First-principles data

La6Ru2Ag (C2/m) by r²SCAN => elastic constant C44 20.4 GPa, elastic constant C55 19.4 GPa, elastic constant C66 21.2 GPa, elastic constant C15 -1.8 GPa, elastic constant C25 -2.4 GPa, elastic constant C35 -3.0 GPa
low-temperature argyrodite Ag8SnSe6 by r²SCAN => elastic constant C44 11.4 GPa, elastic constant C55 17.7 GPa, elastic constant C66 11.1 GPa
C16H4N2S2F6 (#2) by r2SCAN+rVV10 => elastic constant C44 6.2 GPa, elastic constant C55 7.9 GPa, elastic constant C66 5.4 GPa, elastic constant C14 1.9 GPa, elastic constant C15 -0.1 GPa, elastic constant C16 0.1 GPa
TaPt6Cu (P4/mmm) by r²SCAN => elastic constant C11 358 GPa, elastic constant C12 201 GPa, elastic constant C13 218 GPa, elastic constant C33 342 GPa, elastic constant C44 119 GPa, elastic constant C66 97.3 GPa
Ag1 Ba7 Ga5 Se15 (#159) by r2SCAN+rVV10 => elastic constant C11 53.0 GPa, elastic constant C12 27.5 GPa, elastic constant C13 18.1 GPa, elastic constant C33 77.3 GPa, elastic constant C44 13.1 GPa, elastic constant C15 -0.2 GPa
Al3 Ba5 Ga2 Ge1 (#187) by r²SCAN => elastic constant C11 63.7 GPa, elastic constant C12 19.6 GPa, elastic constant C13 19.4 GPa, elastic constant C33 67.9 GPa, elastic constant C44 21.2 GPa
Ba2 Ge3 Mg1 Zn4 (#115) by r²SCAN => elastic constant C11 97.8 GPa, elastic constant C12 29.3 GPa, elastic constant C13 37.2 GPa, elastic constant C33 85.3 GPa, elastic constant C44 42.0 GPa, elastic constant C66 39.4 GPa
Y2CuB4O10 (P21/c) by r²SCAN => elastic constant C44 125 GPa, elastic constant C55 112 GPa, elastic constant C66 98.1 GPa, elastic constant C15 -8.7 GPa, elastic constant C25 -2.0 GPa, elastic constant C35 3.1 GPa